{"formula": "orthorhombic Ca3TaN3", "sg": "Cmcm", "case": "(001) surface, 5.1 Å thick film", "xc": "HSE06", "surface energy [J/m2]": 0.72}
{"formula": "orthorhombic HfRhAl", "sg": "Pnma", "case": "(001) surface, 11.2 Å thick film", "xc": "PET-OMAD-S (machine-learned potential)", "surface energy [J/m2]": 1.90}